1. ZnCd5S6 (space group P31m): SevenNet-0 (machine-learned potential) mixing enthalpy with respect to P63mc CdS and P63mc ZnS 4.614 meV/atom